Simulation summary

hydroxylated monoclinic HfO2(001), with 7.6 bridging OH per nm², F atom (bonded to 2 Hf of the surface) of reacted XeF2 (split into Xe (with no bond to the surface) and 2 × F (on Hf)), coverage 0.95 per nm²
functional: PBEsol ΔSCF on r²SCAN+rVV10 geometries
remark: its lab check passed, but had no case like this; other products may be lower
F 1s BE (vs. E_vac of the adsorbate-free surface, one-point calibration to experiment): 690.42 eV